1. clean GaAs(110), reaction Ga(CH3)3(g) → Ga(CH3)2* + CH3* (dissociative adsorption; Ga(CH3)2 goes to the As atom and CH3 to the In atom) at two bonded surface atoms (bare In and bare As), 1.35 nm² cell: HSE06-D3(BJ)//r²SCAN+rVV10 (remark: not checked against measurements; the adsorbed state is at another site) adsorption energy before reaction, E(adsorbed) − E(separated) -1.14 eV